First-principles data

The reaction OH* + APTES → C9H22NO3Si* + H2O (APTES = (3-aminopropyl)triethoxysilane) on methyl-functionalized amorphous SiO₂ (model of SiOCH) with 2.8 Si-CH₃/nm² and 1.4 OH/nm² (slab cell with a surface area of 1.45 nm²) was studied in HSE06-D3(BJ)//r²SCAN+rVV10 (remark: r2SCAN+rVV10 missed its lab check on barriers; one patch of a glass that a learned potential made; the slab may have a lower form), where its activation barrier from the adsorbed state equals 1.78 eV and its ΔE_TS (vs. separated reactants) equals 0.22 eV.